DFT results

With HSE06, we obtain for orthorhombic lanthanum tantalum oxide LaTaO$_{4}$ (Cmc2$_{1}$, no. 36) a calculated widest gap in the density of states around E$_{F}$ of 5.053 eV and a calculated HOMO-LUMO gap of 5.053 eV.
Calculations on a Mn$_\text{V}$ center (next to 2 Ti, 3 V and 9 W) in trigonal Ti-V-W compound Ti$_{2}$V$_{5}$W$_{5}$ (P3m1, no. 156) (1 of 15 replaced) with HSE06 yield a substitution energy E$_{sub}$ of 1.60 eV.